First-principles data

PBEsol predicts that delta-WN (under uniaxial strain of +1% in the [1-100] direction, other dimensions fixed) has a mean distance to the closest neighbouring atom of 2.189 Å, a shortest W nearest-neighbour distance of 2.189 Å and a longest W–X distance (X = first-shell neighbor) of 2.195 Å.
PBE+U predicts that cadmium zinc chromium oxide (Cd3ZnCrO6) (Cc) has a unit-cell parameter a of 8.894 Å, a unit-cell edge length b of 9.521 Å, a c-axis lattice parameter of 6.764 Å and a β angle of the conventional unit cell of 93.80 deg.
PBEsol gives Ni3Sn2Bi2 intermetallic (Cm) (under uniaxial strain of +3% in the [100] direction, other dimensions fixed) a near-Fermi-level density of states (DOS, window half-width ≈ 0.2 eV) of 0.474 states/eV per atom, an E_strained − E_unstrained of 7.892 meV atom⁻¹ and a stress along the uniaxial loading direction (positive for tension) of 4.311 GPa.
r2SCAN predicts that In2Ga2PAs3 (Pm) has a theoretical bandgap energy of 0.59 eV.
PET-OMAD-S (machine-learned potential) gives magnesium zinc sulfide (MgZn4S5) (R3m) an E_f of -0.94 eV/atom.
PBEsol predicts that beta-Ge3N4 ((0001) biaxial strain, ε = +1%) (remark: doubtful) has a hole effective mass (harmonic mean over directions) of 3.784 mₑ.
GFN1-xTB (tight binding) predicts that SiGe (Pmma) has a Debye temperature from elastic constants of 383.1 K.
PBE+U predicts that bismuth iron aluminum oxide (Bi2FeAlO6) (P4/mmm) (external pressure of 12 GPa) has a near-Fermi-level density of states (DOS, window half-width ≈ 0.2 eV) of 0.046 states/eV per atom and a spin polarization ratio near the Fermi energy of 31.87 %.
PET-OMat-S (machine-learned potential) predicts that Zn3HgSeTe3 (R3m) has an elastic stiffness constant C44 of 16.66 GPa.
MACE-MPA-0 (machine-learned potential) gives yttrium gallium nitride (YGaN2) (Cm) (remark: without LO-TO splitting) a highest optical phonon frequency at Γ of 618 cm-1.
PBE predicts that Sn3Ge3Si4 (Imm2) (+0.75% [010] uniaxial strain) has a unit-cell parameter a of 4.133 Å, a unit-cell edge length b of 4.209 Å, a c-axis lattice parameter of 29.66 Å, a density of 4.418 g cm⁻³, a mean distance to the closest neighbouring atom of 2.511 Å and a shortest Sn nearest-neighbour distance of 2.598 Å.
rev-vdW-DF2 gives Ge2SbGaS5 (P3m1) (remark: doubtful: the gap is so narrow that the bands may be inverted) a CBM effective mass of 0.26 mₑ.